## the reaction Si2Cl6* → SiCl2SiCl3* + Cl* on Si-terminated CoSi2(111) precovered with 3.4 acac per nm², 1.49 nm² cell, acac: acetylacetonate
r2SCAN+rVV10//rev-vdW-DF2 results
remark: the same calculation in rev-vdW-DF2 missed its lab check on clean surfaces' barriers; the surface itself rearranges; the layer rearranges into a lower form than its reference; the layer has a lower arrangement that the search missed; counts from the reactant's rearranged layer; the top may be too high, as its layer is in a higher form than the reactant's; the barrier may be too low, as DFT didn't follow the whole path
forward barrier Ea,fwd, referenced to the adsorbed reactant: 2.00 eV

## gallium mononitride, As_N-Cd_Ga, most stable configuration of each charge state
DD-r2SCAN results
remark: the pair may not be bound; not checked against measurements
relaxation volume of the defect with charge -1, electron chemical potential at the VBM: 24.9 Å^3
defect relaxation volume in charge state -1 at EF = E_CBM: 18.8 Å^3
dE_f/dε_∥ ((001) biaxial strain, tension positive, charge state -1, EF = E_VBM): -511 meV/%
linear coefficient of E_f(ε) for uniaxial stress in the [100] direction, ε > 0 in tension, charge state -1, εF at the VBM: -172 meV/%

## rhombohedral yttrium oxide fluoride (R-3m), Ni_Y center, chemical potentials referenced to the elemental phases
rev-vdW-DF2 with HSE06 band edges results
remark: not checked against measurements
formation energy (EF = Eg/2): 8.64 eV
stable charge state q at midgap EF: -1 e

## surface reaction Ti(CH3)Cl3(ad) → Ti(CH3)Cl2(ad) + Cl(ad) on the Si termination of C54-TiSi2(111) in the presence of 17.6 preadsorbed H atoms per nm², slab area 1.36 × 10⁻¹⁴ cm² per cell
rev-vdW-DF2 results
remark: this method missed its lab check on clean surfaces' barriers; the layer has a lower arrangement that the search missed; the barrier may be far too high, as the path may not begin at the reactant's lowest pose; the saddle has no imaginary mode on a rigid slab; the surface itself rearranges; the search may have missed a lower arrangement of the layer; may include a further rebuilding of the surface
TS energy vs. gas-phase reactant: 0.34 eV
ETS(covered) − ETS(clean), both relative to the gas phase: 0.66 eV

## a-InZnO (In:Zn = 1:2), O atom (bonded to 3 In and 1 Zn; to 3 In and 2 Zn without the defect; 3.13 Å from the defect) at an O vacancy (charge 0; the missing O was bonded to 2 In and 2 Zn; nearest metals Zn at 2.1 Å, Zn at 2.2 Å, In at 2.3 Å, In at 2.6 Å and Zn at 3.3 Å)
r2SCAN results
remark: not checked against measurements; a learned potential made the glass; with the core hole its sign may differ
initial-state ΔBE(O 1s) vs. the O mean in the defect-free film: 0.20 eV
initial-state ΔBE(O 1s) vs. the same atom without the defect: 0.17 eV

## TiO2:Sc (rutile, 2 Sc_Ti + 1 V_O in 24 f.u.), lowest-energy config. found, stress = 0, SG P1, ideal rutile axes, a ≤ b
LDA results
remark: the same calculation in PBEsol on the r2SCAN+rVV10 structure missed its lab check
optical dielectric constant along the a axis: 6.80
optical dielectric constant along the b axis: 6.80
cc component of the high-frequency dielectric tensor ε∞: 8.01

## Ta(110) (clean surface), ordered monolayer of the sulfonic acid C8H18O3S (R-SO3H → RSO3* + ½ H2, R = octyl), grafting density 3.72 molecules/nm², 2 per simulation cell
r2SCAN+rVV10 on rev-vdW-DF2 geometries results
remark: not checked against measurements
grafting energy per molecule from the vapour onto the ungrafted surface (favourable when negative): -3.31 eV
bare-substrate work function: 5.01 eV

## CH3CH2CH2C* → CH3CH2CHC* + H* on Ir(100)
optB88-vdW//rev-vdW-DF2 results
remark: not checked against measurements
reaction energy for separately adsorbed reactants and products: -0.03 eV